| compound | symmetry | case | method | remark | result |
|---|---|---|---|---|---|
| Ti₄Mo | P2₁/m | (010) face, 8.7 Å thick | BEEF-vdW | - | electronic DOS in a window of about ±0.2 eV centered on the Fermi energy 1.501 states/eV per atom |
| VRu2Ga | Fm-3m | (110) surface, 4.2 Å film | optB88-vdW | - | electronic DOS in a window of about ±0.2 eV centered on the Fermi energy 0.905 states/eV per atom |
| LaRu2GeP | I4mm | (100) surface, 4.1 Å film | HSE06 | doubtful | electronic DOS in a window of about ±0.2 eV centered on the Fermi energy 0.571 states/eV per atom |
| TaCo₂B₄ | Immm | (010) face, 7.8 Å thick | PBEsol | - | electronic DOS in a window of about ±0.2 eV centered on the Fermi energy 0.491 states/eV per atom |
| Ti₂BN | Cmcm | - | r2SCAN | - | electronic DOS in a window of about ±0.2 eV centered on the Fermi energy 0.342 states/eV per atom |
| FePt₂Ni₈ | - | (100)-oriented film, thickness: approx. 12 Å, indexing: ordered cell, substitution: Mn for outermost Pt | HSE06 | - | electronic DOS in a window of about ±0.2 eV centered on the Fermi energy 0.233 states/eV per atom; spin polarization near E_F -4.00 %; max. atomic spin moment m_s 4.222 Bohr magnetons |
| Ba₂AgO₄ | I4/mmm | (001) face, 12.9 Å thick | MS-PBEl | - | electronic DOS in a window of about ±0.2 eV centered on the Fermi energy 0.118 states/eV per atom |
| Sr₂Cu | I4/mcm | - | PBEsol+D3(BJ) | - | electronic DOS in a window of about ±0.2 eV centered on the Fermi energy 0.847 states/eV per atom |
| RhSn₄ | P4/nbm | - | r2SCAN+SOC | - | electronic DOS in a window of about ±0.2 eV centered on the Fermi energy 0.343 states/eV per atom |
| HfRhGe | P6̄2m | (101̄0) face, 22.7 Å thick | MS-B86bl | - | electronic DOS in a window of about ±0.2 eV centered on the Fermi energy 0.619 states/eV per atom |
| IrPt₂ | P3̄m1 | - | MS0 | - | electronic DOS in a window of about ±0.2 eV centered on the Fermi energy 1.451 states/eV per atom; mean Fermi speed 4.062 10⁵ m/s |
| Cu₂GeSTe₂ | Imm2 | (100) face, 8.3 Å thick | r2SCAN+SOC | - | electronic DOS in a window of about ±0.2 eV centered on the Fermi energy 0.510 states/eV per atom |
| Ti₅RhPd₄ | P4/mmm | (110) face, 8.0 Å thick | r2SCAN | - | electronic DOS in a window of about ±0.2 eV centered on the Fermi energy 1.350 states/eV per atom |
| Ca2AuGa | Amm2 | - | PBEsol+D3 | - | electronic DOS in a window of about ±0.2 eV centered on the Fermi energy 0.796 states/eV per atom; mean Fermi speed 4.307 10⁵ m/s |
| ZrAuIn | P6₃mc | (112̄0) face, 4.6 Å thick | HISS | - | electronic DOS in a window of about ±0.2 eV centered on the Fermi energy 0.651 states/eV per atom |
| Cr2C | R-3m | (11-20) surface, 4.1 Å film | HSE06 | - | electronic DOS in a window of about ±0.2 eV centered on the Fermi energy 0.555 states/eV per atom |
| HfWSi2C4 | P3m1 | (11-20) surface, 6.4 Å film | PBEsol | - | electronic DOS in a window of about ±0.2 eV centered on the Fermi energy 0.175 states/eV per atom |
| Pt₃Ge₂Si₂ | C2/m | - | HLE17 | - | electronic DOS in a window of about ±0.2 eV centered on the Fermi energy 0.305 states/eV per atom |
| Zr₃Te | P4/mmm | (110) face, 5.2 Å thick | r2SCAN | - | electronic DOS in a window of about ±0.2 eV centered on the Fermi energy 1.345 states/eV per atom |
| UAsTe | P4/nmm | (100) face, 10.2 Å thick | PBEsol | - | electronic DOS in a window of about ±0.2 eV centered on the Fermi energy 2.335 states/eV per atom; spin polarization near E_F 89.67 %; max. atomic spin moment m_s 1.833 Bohr magnetons |
| LaRhSi₂ | Cmcm | (001) face, 4.2 Å thick | rev-vdW-DF2 | - | electronic DOS in a window of about ±0.2 eV centered on the Fermi energy 0.848 states/eV per atom |
| TaPt | Pmma | (001) face, 9.9 Å thick | r2SCAN+SOC | - | electronic DOS in a window of about ±0.2 eV centered on the Fermi energy 0.820 states/eV per atom |
| CaZn₂Si₂ | I4/mmm | (100) face, 6.3 Å thick | r2SCAN+D3(BJ)-ATM | - | electronic DOS in a window of about ±0.2 eV centered on the Fermi energy 0.414 states/eV per atom |
| CoV | - | (110) film, about 10 Å thick, with Fe for the outermost Co | PBEsol | doubtful | electronic DOS in a window of about ±0.2 eV centered on the Fermi energy 1.144 states/eV per atom; spin polarization near E_F 51.01 %; max. atomic spin moment m_s 1.156 Bohr magnetons |